Simulation summary

Calculations on Sr2CuIO6 (space group No. 87) with r²SCAN yield an interband ε2 (0.5 eV) of 6.1, an interband ε2 (0.75 eV) of 5.7, an interband ε2 (1 eV) of 4.6, an interband ε2 (1.25 eV) of 5.0, an interband ε2 (1.5 eV) of 5.6 and an interband ε2 (2 eV) of 4.9.
With r2SCAN+rVV10, we obtain for Sr2CaGaO (space group P4/mmm) an interband ε2 (3 eV) of 8.8 and an interband ε2 (5 eV) of 3.1.
Calculations on BaCoAl4Si2 (space group No. 123) with r²SCAN yield an interband ε2 (0.5 eV) of 50, an interband ε2 (0.75 eV) of 36, an interband ε2 (1 eV) of 28, an interband ε2 (1.25 eV) of 24, an interband ε2 (1.5 eV) of 20 and an interband ε2 (2 eV) of 23.
With r2SCAN+rVV10, we obtain for Sn2TeSe2 (space group No. 71) an interband ε2 (0.5 eV) of 21, an interband ε2 (0.75 eV) of 8.1, an interband ε2 (1 eV) of 6.6, an interband ε2 (1.25 eV) of 17, an interband ε2 (1.5 eV) of 12 and an interband ε2 (2 eV) of 17.
Calculations on CoCu2Al8 (space group No. 12) with r²SCAN yield an interband ε2 (3 eV) of 21 and an interband ε2 (5 eV) of 6.1.
With r²SCAN, we obtain for TiVCP (space group No. 187) an interband ε2 (0.5 eV) of 60, an interband ε2 (0.75 eV) of 50, an interband ε2 (1 eV) of 41, an interband ε2 (1.25 eV) of 35, an interband ε2 (1.5 eV) of 29 and an interband ε2 (2 eV) of 22.
Calculations on ScRh3B4 (space group No. 176) with r²SCAN yield an interband ε2 (0.5 eV) of 26, an interband ε2 (0.75 eV) of 13, an interband ε2 (1 eV) of 11, an interband ε2 (1.25 eV) of 13, an interband ε2 (1.5 eV) of 22 and an interband ε2 (2 eV) of 28.
With r²SCAN, we obtain for YRhZn11 (space group No. 12) an interband ε2 (0.5 eV) of 140, an interband ε2 (0.75 eV) of 69, an interband ε2 (1 eV) of 45, an interband ε2 (1.25 eV) of 35, an interband ε2 (1.5 eV) of 28 and an interband ε2 (2 eV) of 17.
With r²SCAN, we obtain for La5Al (space group No. 65) an interband ε2 (0.5 eV) of 115, an interband ε2 (0.75 eV) of 70, an interband ε2 (1 eV) of 57, an interband ε2 (1.25 eV) of 54, an interband ε2 (1.5 eV) of 38 and an interband ε2 (2 eV) of 22.
With r²SCAN, we obtain for CaIrGaAl3 (space group Pmma) an interband ε2 (0.5 eV) of 15, an interband ε2 (0.75 eV) of 12, an interband ε2 (1 eV) of 9.8, an interband ε2 (1.25 eV) of 9.3, an interband ε2 (1.5 eV) of 11 and an interband ε2 (2 eV) of 27.
With r²SCAN, we obtain for MgZrRhPt (space group No. 216) an interband ε2 (0.5 eV) of 35, an interband ε2 (0.75 eV) of 41, an interband ε2 (1 eV) of 20, an interband ε2 (1.25 eV) of 12, an interband ε2 (1.5 eV) of 9.8 and an interband ε2 (2 eV) of 9.1.
Calculations on YRh2Zn2 (space group P4/mbm) with r²SCAN yield an interband ε2 (3 eV) of 13 and an interband ε2 (5 eV) of 8.3.
With r2SCAN+rVV10, we obtain for Sb2Se (space group No. 10) an interband ε2 (0.5 eV) of 121, an interband ε2 (0.75 eV) of 80, an interband ε2 (1 eV) of 54, an interband ε2 (1.25 eV) of 48, an interband ε2 (1.5 eV) of 35 and an interband ε2 (2 eV) of 18.
With r2SCAN+rVV10, we obtain for Ca2GaBi4 (space group No. 139) an interband ε2 (3 eV) of 4.0 and an interband ε2 (5 eV) of 6.2.
With r²SCAN, we obtain for Zr6SnBi2 (space group No. 189) an interband ε2 (3 eV) of 14 and an interband ε2 (5 eV) of 8.9.
With r²SCAN, we obtain for Mg8NiRh2 (space group No. 12) an interband ε2 (3 eV) of 13 and an interband ε2 (5 eV) of 4.0.
Calculations on LaAuGa3 (space group No. 119) with r²SCAN yield an interband ε2 (0.5 eV) of 27, an interband ε2 (0.75 eV) of 35, an interband ε2 (1 eV) of 45, an interband ε2 (1.25 eV) of 32, an interband ε2 (1.5 eV) of 25 and an interband ε2 (2 eV) of 31.
Calculations on kagome potassium vanadium antimonide with r2SCAN+rVV10 yield an interband ε2 (0.5 eV) of 21, an interband ε2 (0.75 eV) of 22, an interband ε2 (1 eV) of 21, an interband ε2 (1.25 eV) of 13, an interband ε2 (1.5 eV) of 12 and an interband ε2 (2 eV) of 13.
Calculations on ordered RuGa0.5Al0.5 (space group No. 123) with r²SCAN yield an interband ε2 (0.5 eV) of 54, an interband ε2 (0.75 eV) of 12, an interband ε2 (1 eV) of 5.1, an interband ε2 (1.25 eV) of 2.8, an interband ε2 (1.5 eV) of 1.8 and an interband ε2 (2 eV) of 2.9.
Calculations on ZnGa4Al4 (space group No. 139) with r²SCAN yield an interband ε2 (0.5 eV) of 208, an interband ε2 (0.75 eV) of 98, an interband ε2 (1 eV) of 57, an interband ε2 (1.25 eV) of 53, an interband ε2 (1.5 eV) of 44 and an interband ε2 (2 eV) of 19.
Calculations on ZrPt2Zn (space group No. 225) with r²SCAN yield an interband ε2 (0.5 eV) of 103, an interband ε2 (0.75 eV) of 76, an interband ε2 (1 eV) of 26, an interband ε2 (1.25 eV) of 9.8, an interband ε2 (1.5 eV) of 5.8 and an interband ε2 (2 eV) of 5.3.
Calculations on Ag3TiS4 (space group No. 215) with r2SCAN+rVV10 yield an interband ε2 (3 eV) of 4.3 and an interband ε2 (5 eV) of 3.5.
With r²SCAN, we obtain for ordered Fe2NiGe0.5Si0.5 (space group No. 115) an interband ε2 (3 eV) of 13 and an interband ε2 (5 eV) of 8.5.
Calculations on SrGa2As2 (space group R-3m) with r2SCAN+rVV10 yield an interband ε2 (0.5 eV) of 1.3, an interband ε2 (0.75 eV) of 1.2, an interband ε2 (1 eV) of 1.3, an interband ε2 (1.25 eV) of 1.5, an interband ε2 (1.5 eV) of 1.8 and an interband ε2 (2 eV) of 4.0.